When an O atom (bonded to 1 In and 2 Ga at 1.85 to 2.15 Å) in amorphous In-Ga-Zn oxide (In:Ga:Zn = 2:1:1) (defect-free, quenched sample 5) is calculated with HSE06 on r2SCAN geometries (remark: such values missed their lab check; a learned potential made the glass), the electric quadrupole coupling constant C_Q of the O-17 nucleus is 6.34 MHz.